DFT results

According to r2SCAN+rVV10, the reaction Zn-O + H2S → Zn-SH + H-O of one molecule with one Zn-O bond in a-InGaZnO4 (at one 2.01 Å bond picked as typical, with the attacked Zn bonded to 4 O, and the leaving O to 2 Zn and 2 In at angles of 107°, 118° and 127° to the bond, before the molecule comes) (remark: a learned potential made the glass) has a net Bader charge of the zinc atom under attack of 1.27 e and an AIM charge on the departing oxygen atom of -1.28 e.